Calculated properties

tetragonal AlPt5P [P4/mmm, no. 123]
functional: MACE-MPA-0 (machine-learned potential)
average volume per atom: 15.2 Å³ per atom

Cr3Si-type Mo3Pt, substitutional silicon impurity at the platinum site (Si_Pt), 1-in-8 replacement
functional: HSE06 hybrid DFT
DOS within ~0.4 eV of EF: 0.714 states/eV per atom

orthorhombic Cd2MgO3 [Cmc21, no. 36]
functional: DFT (PBEsol)
formation energy: -1.59 eV per atom

monoclinic AcHO2 [P21, no. 4]
functional: DFT (PBEsol)
Debye temperature derived from elastic moduli: 300.7 K

orthorhombic NaSc2NbN4 [Fmm2, no. 42]
functional: r2SCAN meta-GGA
effective mass of electrons: 1.52 m_0

tetragonal MoPtNi2(100) surface [I-4m2, no. 119], 3.6 Å thick layer
functional: BEEF-vdW
work function: 5.25 eV

tetragonal TiRhCoIn [I-4m2, no. 119]
functional: PBEsol+DMFT
maximum long-time d-shell magnetic moment in the paramagnetic phase: 0.736 μ_B
maximum instantaneous local moment of a d shell: 1.564 μ_B

tetragonal MnFe3N4 [I-42m, no. 121], substitutional copper impurity at the manganese site (Cu_Mn), 1-in-4 replacement
functional: MVS
DOS within ~0.4 eV of EF: 0.684 states/eV per atom

monoclinic LaAlO3 [C2/c, no. 15]
functional: r2SCAN meta-GGA
minimum nearest-neighbour distance: 1.738 angstrom

monoclinic Mg2La3B [P2/m, no. 10]
functional: mBEEF
remark: doubtful: the average over energy may be far from the value at the Fermi level itself, and can even change the other way
DOS within ~0.4 eV of EF: 0.877 states/eV per atom

CaGeO3 wollastonite [P-1, no. 2], substitutional sulfur impurity at the oxygen site (S_O) (site 8 of 9), 1-in-18 replacement
functional: HSE06 hybrid DFT
theoretical widest DOS gap near the Fermi level EF: 5.086 eV
theoretical highest occupied to lowest unoccupied eigenvalue gap: 5.086 eV

Cr2Ni13 [P-1], neutral Ni vacancy (site 5 of 7), 30-atom cell, Ni-rich
functional: r2SCAN+rVV10
remark: doubtful: it includes the strain energy of another functional's geometry
E_form: 0.31 eV